Calculated properties

Task: estimate the r2SCAN + SOC result for Mg3ZnO4 (P4/mmm).
Answer: valence spin splitting 0.00 meV, valence spin splitting coefficient α 0.00 eV Å, conduction spin splitting 0.00 meV and conduction spin splitting coefficient α 0.00 eV Å